DFT results

At the ωB97X-D3(BJ) level, the gas-phase abstraction NbBr5 + H → NbBr4 + HBr shows a length of the reacting Nb–Br bond in the first reactant of 2.45 Å, a Mayer's bond order for the reacting niobium-bromine bond in the first-listed reactant of 1.16 and a Hirshfeld charge of Nb in the first reactant of 0.61 e. At the ωB97X-D3(BJ) level, the transition state for gas-phase ligand exchange between NbBr5 and SiH2Cl2 to give NbBr4Cl and SiH2BrCl (singlet path) shows a length of the Nb-Br bond being cleaved of 2.64 Å, a Mayer bond order for the Nb-Br bond being cleaved of 0.71, a length of the Si-Cl bond being cleaved of 2.30 Å, a Mayer bond order for the Si-Cl bond being cleaved of 0.69, a length of the developing niobium–chlorine bond of 2.57 Å and a BO_Mayer(Nb–Cl) of the forming bond of 0.60. At the ωB97X-D3(BJ) level, the transition state for gas-phase ligand exchange between NbBr5 and Si2H6 to give NbHBr4 and SiH3SiH2Br (singlet path) shows a length of the Nb-Br bond being cleaved of 2.73 Å, a Mayer bond order for the Nb-Br bond being cleaved of 0.59, a length of the Si-H bond being cleaved of 1.77 Å, a Mayer bond order for the Si-H bond being cleaved of 0.29, a length of the developing niobium–hydrogen bond of 1.77 Å and a BO_Mayer(Nb–H) of the forming bond of 0.60. According to ωB97X-D3(BJ), the vapor-phase exchange reaction of NbBr5 with SiH3N(CH3)2 yielding Nb(N(CH3)2)Br4 and SiH3Br has a length of the reacting Nb–Br bond in the first reactant of 2.45 Å, a Mayer's bond order for the reacting niobium-bromine bond in the first-listed reactant of 1.16, a Hirshfeld charge of Nb in the first reactant of 0.61 e, a length of the silicon–nitrogen bond that reacts in the second reactant of 1.72 Å, a Mayer bond order (MBO) of the reactive Si–N bond in the second reactant of 1.11 and a Hirshfeld charge of the silicon atom in the second reactant of 0.34 e.